Calculated properties

r2SCAN gives a free-standing 0.41 nm thick (11-20) film of Os (space group P63/mmc) (3 atomic layers, 300 K, current along [1-100]) (remark: not checked against measurements; magnetic here, unlike the bulk, perhaps spuriously; functionals differ widely on its moments; another spin state competes) a ballistic conductance per width (Fermi level shifted by -0.2 eV) of 3.78 G₀/nm, a ballistic conductance per width (Fermi level shifted by -0.1 eV) of 3.26 G₀/nm, a ballistic conductance per width (Fermi level shifted by +0.1 eV) of 3.53 G₀/nm and a ballistic conductance per width (Fermi level shifted by +0.2 eV) of 4.63 G₀/nm.